CuAl2 (space group I4/mcm), randomly located aluminum vacancy defects (V_Al), defect-to-lattice-site ratio 6.2:100, corresponding to 9% of the aluminum positions by DFT (PBEsol) -> smallest nearest-neighbour separation between copper atoms 2.32 Å, smallest separation between any copper atom and its nearest aluminum neighbour 2.46 Å, smallest nearest-neighbour separation between aluminum atoms 2.65 Å